With r2SCAN meta-GGA, we obtain for Ti₂PdGe₂ (P4/mbm, no. 127) a C33 of 198.6 GPa, a C44 of 100.5 GPa, a Poisson's ratio νH in the Hill approximation of 0.275, an aggregate compressional wave velocity VP of 5.910 km/s, a polycrystalline transverse sound velocity of 3.292 km/s and a ΘD (elastic) of 435.8 K.
With DFT (PBEsol), we obtain for HgZn₃Se₄ (P3m1, no. 156) a C33 of 116.3 GPa, a C44 of 19.55 GPa, a Poisson's ratio νH in the Hill approximation of 0.330, an aggregate compressional wave velocity VP of 3.822 km/s, a polycrystalline transverse sound velocity of 1.927 km/s and a ΘD (elastic) of 223.4 K.
Calculations on Ti₄SiN₃ (P6₃/mmc, no. 194) with SOGGA yield a C33 of 420.7 GPa, a C44 of 186.8 GPa and a Poisson's ratio νH in the Hill approximation of 0.235.
With DFT (PBEsol), we obtain for Ti₄Nb₄Zn (I4/mmm, no. 139) a C33 of 200.3 GPa, a C44 of 52.51 GPa, a Poisson's ratio νH in the Hill approximation of 0.345, an aggregate compressional wave velocity VP of 5.473 km/s, a polycrystalline transverse sound velocity of 2.659 km/s and a ΘD (elastic) of 349.7 K.
With DFT (PBEsol), we obtain for SrGa₂S₄ (I422, no. 97) a C33 of 117.1 GPa, a C44 of 23.33 GPa, a maximum zone-centre phonon frequency ω_max of the modelled cell of 391.9 cm⁻¹, a Poisson's ratio νH in the Hill approximation of 0.244, an aggregate compressional wave velocity VP of 4.401 km/s and a polycrystalline transverse sound velocity of 2.561 km/s.
With DFT (PBEsol), we obtain for Y₂Cu₆Al (P3̄m1, no. 164) a C33 of 152.9 GPa, a C44 of 38.00 GPa, a Poisson's ratio νH in the Hill approximation of 0.361, an aggregate compressional wave velocity VP of 4.682 km/s, a polycrystalline transverse sound velocity of 2.183 km/s and a ΘD (elastic) of 293.2 K.
Calculations on TiIr₄Al₅ (P4/mmm, no. 123) with DFT (PBEsol) yield a C33 of 238.8 GPa, a C44 of 135.3 GPa, a Poisson's ratio νH in the Hill approximation of 0.264, an aggregate compressional wave velocity VP of 5.536 km/s, a polycrystalline transverse sound velocity of 3.135 km/s and a ΘD (elastic) of 431.7 K.
With DFT (PBEsol), we obtain for TiVZn4 (P4/mmm) a C33 of 152.0 GPa, a C44 of 110.2 GPa, a Poisson's ratio νH in the Hill approximation of 0.308, an aggregate compressional wave velocity VP of 5.260 km/s, a polycrystalline transverse sound velocity of 2.769 km/s and a ΘD (elastic) of 384.4 K.
With HSE06 hybrid DFT, we obtain for Zr₃Nb₂MoN₆ (P6̄m2, no. 187) a C33 of 586.8 GPa, a C44 of 148.9 GPa and a Poisson's ratio νH in the Hill approximation of 0.265.
Calculations on NiAs-type NiTe (P6₃/mmc, no. 194) with r2SCAN meta-GGA yield a C33 of 152.4 GPa, a C44 of 24.55 GPa, a Poisson's ratio νH in the Hill approximation of 0.363, an aggregate compressional wave velocity VP of 4.193 km/s, a polycrystalline transverse sound velocity of 1.943 km/s and a ΘD (elastic) of 247.4 K.
Calculations on Ta₅Nb₃ (P4/mmm, no. 123) with DFT (PBEsol) yield a C33 of 288.6 GPa, a C44 of 59.10 GPa, a Poisson's ratio νH in the Hill approximation of 0.361, an aggregate compressional wave velocity VP of 4.476 km/s, a polycrystalline transverse sound velocity of 2.086 km/s and a ΘD (elastic) of 268.8 K.
With DFT (PBEsol), we obtain for Ni₃Ge₂ (R3̄m, no. 166) a C33 of 260.4 GPa, a C44 of 65.12 GPa, a Poisson's ratio νH in the Hill approximation of 0.304, an aggregate compressional wave velocity VP of 5.633 km/s, a polycrystalline transverse sound velocity of 2.989 km/s and a ΘD (elastic) of 424.8 K.
Calculations on Au₆Zn₈Ga (R3̄, no. 148) with DFT (PBEsol) yield a C33 of 177.0 GPa, a C44 of 25.82 GPa, a Poisson's ratio νH in the Hill approximation of 0.392, an aggregate compressional wave velocity VP of 3.603 km/s, a polycrystalline transverse sound velocity of 1.519 km/s and a ΘD (elastic) of 199.1 K.
Calculations on Pt₂NiAgAl₆ (P3m1, no. 156) with DFT (PBEsol) yield a C33 of 269.2 GPa, a C44 of 77.54 GPa, a Poisson's ratio νH in the Hill approximation of 0.272, an aggregate compressional wave velocity VP of 5.628 km/s, a polycrystalline transverse sound velocity of 3.150 km/s and a ΘD (elastic) of 417.7 K.
Calculations on La₃BiS₂ (P3̄m1, no. 164) with DFT (PBEsol) yield a C33 of 102.7 GPa, a C44 of 60.30 GPa, a Poisson's ratio νH in the Hill approximation of 0.283, an aggregate compressional wave velocity VP of 4.249 km/s, a polycrystalline transverse sound velocity of 2.337 km/s and a ΘD (elastic) of 256.2 K.
With DFT (PBEsol), we obtain for CaLa₂Pt₂ (P4/mbm, no. 127) a C33 of 111.5 GPa, a C44 of 22.19 GPa, a Poisson's ratio νH in the Hill approximation of 0.378, an aggregate compressional wave velocity VP of 3.287 km/s, a polycrystalline transverse sound velocity of 1.457 km/s and a ΘD (elastic) of 166.4 K.